AlPO4 (Cmcm) was studied in PBE0, where its net spin moment equals 0.00 μB per atom.